Simulation summary

At the DD-PBE0 on HSE06 geometries level, the complex formed by a platinum substitutional and a selenium substitutional in Si (charge +1, spin 1/2, about C1 symmetry, nucleus: Pt with 3 Si at 2.32 to 2.34 Å and 1 Se at 2.52 Å, part of the defect and with the most spin) (remark: transition-metal guests' couplings missed their lab check; sensitive to the k-mesh; rough, as it's sensitive to the k-mesh; the orbital term is left out, and may be large) shows a ¹⁹⁵Pt dipolar hyperfine constant A_dip (A∥ = A_iso + 2A_dip) of 264 MHz.